Calculated properties

cubic Li3Bi (Fm-3m), (111) surface by r2SCAN+rVV10 (remark: may be polar) → surface formation energy 0.75 J m⁻²
(201)-oriented Al2LaPd2 surface (P4/nmm) by r2SCAN meta-GGA → surface formation energy 1.32 J m⁻²